## tetragonal ditungsten nitride (W2N) (space group I41/amd), Cl randomly substituted for N, N-site fraction 36%, overall site fraction 12.0/100
PBEsol results
remark: the lattice partly rebuilt itself on relaxing; a cell changed shape, which a film might not allow; not fully relaxed
typical nearest-neighbor distance d(Cl–Cl): 2.84 angstrom
typical shortest Cl–N distance for each Cl atom: 2.82 angstrom
typical shortest Cl–W distance for each Cl atom: 2.38 angstrom
typical nearest-neighbor distance d(N–N): 2.80 angstrom
typical shortest N–W distance for each N atom: 2.03 angstrom
typical nearest-neighbor distance d(W–W): 2.60 angstrom